First-principles data

When ZrAl8C7 in R-3m, rhombohedral is calculated with r2SCAN+rVV10, the density is 3.49 g/cm³, the energy above competing phases is 12 meV/atom, the cohesive energy is 5.94 eV/atom and the states at Fermi level is 0.06 per eV per atom.
When ZnTa2O6 in P-3 is calculated with DFT-r2SCAN, the density is 8.34 g/cm³, the energy above competing phases is 94 meV/atom and the cohesive energy is 6.53 eV/atom.
We ran DFT-r2SCAN on Zr10N11 in P-3m1 and found that its density is 6.89 g/cm³, its cohesive energy is 7.02 eV/atom and its states at Fermi level is 0.237 per eV per atom.
We ran DFT-r2SCAN on Co3SbTe3Se2 in P21, monoclinic and found that its density is 7.66 g/cm³ and its energy above competing phases is 27 meV/atom.